Simulation summary

phenakite-type Li2BeF4
functional: DFT (r2SCAN)
E_form: -3.33 eV per atom
measured: formation enthalpy = -2255.2 kJ/mol

B1 LaSe
functional: BLYP
E_form: -1.99 eV per atom
measured: formation enthalpy = -398.5 kJ/mol (298 K)